* cubic Y2O3 (Ia-3), Hf on Y's site next to a vacancy of O, charge 0, spin 1/2, on the Y site with 6 O at a mean 2.28 Å, about C1 symmetry, nucleus: Hf with 5 O at 2.06 to 2.23 Å, part of the defect, 4.1 Å from the atom with the most spin: r2SCAN on HSE06 geometries (remark: hardly checked against measurements for such a metal; the isotropic part lacks core polarization) isotropic hyperfine coupling constant of ¹⁷⁷Hf 52.5 MHz, axial part (A∥ − A<sub>iso</sub>)/2 of the ¹⁷⁷Hf hyperfine tensor 2.11 MHz
* baddeleyite-type hafnia, lutetium–tungsten defect pair (Lu<sub>Hf</sub>–W<sub>Hf</sub>), charge 0, spin 1/2, about C1 symmetry, nucleus: Hf with 7 O at 2.04 to 2.32 Å, 3.41 Å from the atom with the most spin: r2SCAN on HSE06 geometries (remark: hardly checked against measurements for such a metal; the isotropic part lacks core polarization) isotropic hyperfine coupling constant of ¹⁷⁷Hf 5.79 MHz, axial part (A∥ − A<sub>iso</sub>)/2 of the ¹⁷⁷Hf hyperfine tensor 0.71 MHz
* zircon-type hafnium silicate, hafnium-site cobalt (Co<sub>Hf</sub>), charge -2, spin 3/2, about Cs symmetry, nucleus: Hf with 8 O at 2.04 to 2.33 Å, 3.5 Å from the atom with the most spin: PBEsol on HSE06 geometries (remark: hardly checked against measurements for such a metal; the isotropic part lacks core polarization) isotropic hyperfine coupling constant of ¹⁷⁷Hf -1.04 MHz, axial part (A∥ − A<sub>iso</sub>)/2 of the ¹⁷⁷Hf hyperfine tensor 0.09 MHz
* HZO (HfZrO<sub>4</sub>) (Pc), aluminum–aluminum defect pair (Al<sub>Zr</sub>–Al<sub>Zr</sub>), polar orthorhombic phase, Hf and Zr in alternate (001) planes, charge -1, spin 1/2, about C1 symmetry, nucleus: Hf with 7 O at 2.06 to 2.33 Å, 3.48 Å from the atom with the most spin: PBEsol on HSE06 geometries (remark: this charge is never the stable one; the isotropic part lacks core polarization) isotropic hyperfine coupling constant of ¹⁷⁷Hf -5.26 MHz, axial part (A∥ − A<sub>iso</sub>)/2 of the ¹⁷⁷Hf hyperfine tensor 0.34 MHz